First-principles data

We ran r²SCAN molecular dynamics on one impact of a neutral 4 eV Xe atom on bare Pt(111) (incident at 45° from the normal, on a line that passes 1.72 Å from Pt at the top and 1.99 Å from Pt at the top, slab at 0 K, depths below the host's highest atom, negative above it) (remark: one trajectory, not a mean) and found that its distance of the incident particle from the nearest target atom 172.7 fs into the simulation is 2.72 angstrom, its distance of the incident particle from the nearest target atom 244.7 fs into the simulation is 3.03 angstrom, its distance of the incident particle from the nearest target atom 304.7 fs into the simulation is 3.63 angstrom, its distance of the incident particle from the nearest target atom 364.7 fs into the simulation is 4.27 angstrom and its distance of the incident particle from the nearest target atom 424.7 fs into the simulation is 4.70 angstrom. When one impact of a neutral 25 eV He atom on pristine tungsten (100) surface (incident along the normal, on a line that passes 0.19 Å from W 1.5 Å below the top and 0.21 Å from W 4.7 Å below the top, slab at 0 K, depths below the host's highest atom, negative above it) is calculated with r²SCAN molecular dynamics (remark: one trajectory, not a mean), the distance of the incident particle from the nearest target atom 11.1 fs into the simulation is 1.01 angstrom, the distance of the incident particle from the nearest target atom 13.7 fs into the simulation is 1.51 angstrom, the distance of the incident particle from the nearest target atom 17.8 fs into the simulation is 2.01 angstrom, the distance of the incident particle from the nearest target atom 19.8 fs into the simulation is 2.27 angstrom, the distance of the incident particle from the nearest target atom 21.8 fs into the simulation is 2.67 angstrom and the distance of the incident particle from the nearest target atom 25.6 fs into the simulation is 3.69 angstrom.